Compound  Space group  Case  Functional  Remark  Isotropic hyperfine constant a(²⁹Si) [MHz]  Anisotropic ²⁹Si hyperfine constant b (A∥ = a + 2b) [MHz]
quartz (SiO₂)  P3₂21  pair made of silicon-site arsenic and silicon-site tin, charge 0, spin 1/2, about C1 symmetry, nucleus: Si with 4 O at 1.60 to 1.63 Å, 3.18 Å from the atom with the most spin  r2SCAN on HSE06 geometries  this charge is never the stable one; the isotropic part lacks core polarization  -5.80  -2.18
diamond cubic Si  Fd-3m  Bi on Si's site next to S on Si's site, charge 0, spin 1/2, about Cs symmetry, nucleus: Si with 4 Si at 2.36 to 2.37 Å, 5.85 Å from the atom with the most spin, mean of 2 alike  r2SCAN on HSE06 geometries  probably depends on the cell's size; the isotropic part lacks core polarization  -21.0  -0.59
4H-SiC  -  pair made of carbon-site fluorine and silicon-site vanadium, 4H polytype, charge +2, spin 1, on the hexagonal site of C and the quasi-cubic site of Si, about C1 symmetry, nucleus: Si with 4 C at 1.85 to 1.91 Å, 3.1 Å from the atom with the most spin, mean of 2 alike  PBEsol on HSE06 geometries  the isotropic part lacks core polarization  -17.2  -0.83
beta-Si3N4  P63/m  Si on N's site next to Ti on Si's site, charge +3, spin 1, on the N site with 3 Si at a mean 1.74 Å, about Cs symmetry, nucleus: Si with 4 N at 1.67 to 1.88 Å and 1 Si at 2.50 Å, 2.95 Å from the atom with the most spin  PBEsol on HSE06 geometries  the isotropic part lacks core polarization  -5.16  -0.41
hexagonal La₂O₃  P-3m1  pair made of lanthanum-site silicon and a vacancy on the oxygen sublattice, charge 0, spin 1/2, on the O site with 4 La at a mean 2.39 Å, about Cs symmetry, nucleus: Si with 3 O at 1.71 to 1.74 Å, part of the defect, 3.96 Å from the atom with the most spin  PBEsol on HSE06 geometries  this charge is never the stable one; the isotropic part lacks core polarization  -13.7  -1.07
HfSiO4  I41/amd  Si on Hf's site next to Si on Hf's site, charge +1, spin 1/2, about C1 symmetry, nucleus: Si with 4 O at 1.61 to 1.70 Å, 1.7 Å from the atom with the most spin  r2SCAN on HSE06 geometries  the isotropic part lacks core polarization  33.2  -0.89
cubic Y2O3  Ia-3  Al on Y's site next to Si on Y's site, charge 0, spin 1/2, on the Y site with 6 O at a mean 2.28 Å and the Y site with 6 O at a mean 2.28 Å, about C1 symmetry, nucleus: Si with 4 O at 1.66 to 1.69 Å, part of the defect, 3.81 Å from the atom with the most spin  r2SCAN on HSE06 geometries  this charge is never the stable one; the isotropic part lacks core polarization  -19.2  -0.70
ZrSiO₄  I4₁/amd  pair made of zirconium-site lanthanum and zirconium-site lanthanum, charge -1, spin 1/2, about Cs symmetry, nucleus: Si with 4 O at 1.60 to 1.62 Å, 1.62 Å from the atom with the most spin  r2SCAN on HSE06 geometries  the isotropic part lacks core polarization  19.0  -0.31